Simulation summary

single molybdenum adatom at an A-type step, with its square microfacet, on Cu(111) by transition-state theory on r2SCAN+rVV10 (remark: this method missed its lab check on barriers; the adatom is metastable, as it's lower once it enters or rearranges the surface) -> hopping rate per path for step descent at 25 °C 29 s⁻¹, hopping rate per path for step descent at 100 °C 4100 s⁻¹, hopping rate per path for step descent at 250 °C 1.1e+06 s⁻¹, hopping rate per path for step descent at 400 °C 2.6e+07 s⁻¹
one adsorbed Rh atom at an A-type step (square microfacet) of Rh(111) with an alternating Rh–Co step edge by transition-state theory on r2SCAN+rVV10 with PBEsol's prefactor (remark: this method missed its lab check on barriers; the added element's arrangement is assumed) -> hopping rate per path for step descent at 25 °C 0.94 s⁻¹, hopping rate per path for step descent at 100 °C 280 s⁻¹, hopping rate per path for step descent at 250 °C 180000 s⁻¹, hopping rate per path for step descent at 400 °C 6.6e+06 s⁻¹
single Ru adatom at a B step of stepped Ru(0001) (triangular microfacet, every third step-edge site being Ge) by transition-state theory on RPBE with PBEsol's prefactor (remark: the same calculation in r2SCAN+rVV10 missed its lab check on barriers; the adatom is metastable, as it's lower once it enters or rearranges the surface; functionals disagree on its spin; the added element's arrangement is assumed) -> hopping rate per path for step descent at 25 °C 1600 s⁻¹, hopping rate per path for step descent at 100 °C 120000 s⁻¹, hopping rate per path for step descent at 250 °C 1.5e+07 s⁻¹, hopping rate per path for step descent at 400 °C 2.2e+08 s⁻¹